Simulation summary

The (100) surface plane of uranium diarsenide (P4/nmm) (slab thickness = 7.8 Å) was studied in MACE-MPA-0 (machine-learned potential), where its surface energy equals 1.24 J/m^2. Within r2SCAN+rVV10, substitutional platinum on the titanium site (PtTi) in SnTi$_3$ (Pm$\bar{3}$m) (substituted fraction x = 1/24) (remark: doubtful: it includes the strain energy of another functional's geometry) is found to have a substitution energy of -0.69 eV. Within GGA-PBEsol, Au$_3$In (Fm$\bar{3}$m) is found to have a calculated band gap of 0.00 eV. Within GGA-PBEsol, a neutral C vacancy (next to 2 Ta and 4 Ti) in Ti2TaNbC4 (Pmmm) (32-atom cell, from the pure elements) is found to have an E$_{form}$ of 0.67 eV. MnRbP (P4/nmm) was studied in r²SCAN (remark: doubtful), where its DOS within ~0.2 eV of E$_F$ equals 0.666 states/eV per atom and its spin polarization near the Fermi level equals -17.15 %. GaAl$_5$Au$_3$La$_3$ (Cm) was studied in GGA-PBEsol, where its DOS within ~0.4 eV of E$_F$ equals 0.522 states/eV per atom and its LaAuGa$_2$–LaAuAl$_2$ mixing energy (R$\bar{3}$m endmembers as reference) equals 0.825 meV per atom. Within r2SCAN+D3(BJ), yttrium fluoroselenide (P6$_3$/mmc) is found to have a calculated max. energy gap near E$_F$ of 2.221 eV and a calculated HOMO-LUMO energy gap ΔE$_{HL}$ of 2.221 eV. MnCo2Ge (Fm-3m) was studied in PBEsol+DMFT, where its largest persistent d-electron local moment in the paramagnet equals 3.405 μ_B and its max. instantaneous d moment equals 3.584 μ_B. The (010) surface plane of In$_2$PdLa$_2$ (C2/m) (slab thickness = 4.0 Å) was studied in r2SCAN+SOC, where its surface energy equals 0.94 J/m^2. Within HSE06+D3, an atomically thin sheet of MnS$_6$F$_2$ (C2/m) (2-layer slab) (remark: not the ground state) is found to have a calculated band gap of 2.73 eV. Ti4NO (I41md) was studied in r²SCAN, where its DOS within ~0.4 eV of E$_F$ equals 0.525 states/eV per atom. Within optB88-vdW, substitutional lead on the aluminum site (PbAl) (site 3 of 3) in aluminum tetraoxycarbide (Cmc2$_1$) (doped with 12.5% lead) (remark: doubtful) is found to have a calculated max. energy gap near E$_F$ of 1.516 eV.